r²SCAN+rVV10 gives HfTe5 [Cmcm] a formation energy per atom of -0.5 eV per atom.
r2SCAN gives SiC [R-3m] a formation energy per atom of 0.1 eV per atom. In the lab, SiC (phase not stated) shows a formation enthalpy of -66.98 kJ/mol (298 K).